Calculated properties

Bi2InAlSe6 (space group R3m) by optB86b-vdW → volume 26 Å³ per atom
Ag7Mg (space group R-3m) by r2SCAN → volume 18 Å³ per atom